Calculated properties

crystal  space group  case  method  result
Cu₃BiTe₄  Fmm2  -  r2SCAN  average DOS within approximately ±0.4 eV of the Fermi level 0.527 states/eV per atom
Sc2Rh5B2Si  P4/mbm  Bi substituting for Si, 1 in 4  r2SCAN  average DOS within approximately ±0.4 eV of the Fermi level 0.249 states/eV per atom
Y₄CS₃  I4/mmm  P dopant on a S site (site 1 of 2), 1 of 12 replaced  HSE06  average DOS within approximately ±0.4 eV of the Fermi level 0.239 states/eV per atom
Ta₈Mo  I4/mmm  neutral H in an interstitial position, 27 atoms/cell  rev-vdW-DF2  average DOS within approximately ±0.4 eV of the Fermi level 1.101 states/eV per atom
SrMgPdSi₂  I4̄m2  Pt dopant on a Pd site, 1 of 5 replaced  r2SCAN+rVV10  average DOS within approximately ±0.4 eV of the Fermi level 0.325 states/eV per atom
Cu3SbS4  P-43m  Pt substituting for Cu, 1 in 12  PBEsol  average DOS within approximately ±0.4 eV of the Fermi level 0.429 states/eV per atom
ZrNbGe2Sb2  P4mm  -  HSEsol  average DOS within approximately ±0.4 eV of the Fermi level 0.248 states/eV per atom
Ti8Al5Ga  Immm  -  r2SCAN  average DOS within approximately ±0.4 eV of the Fermi level 0.597 states/eV per atom; enthalpy of mixing ΔH_mix from the P6/mmm end members Ti₄Al₃ and Ti₄Ga₃ -5.140 meV atom⁻¹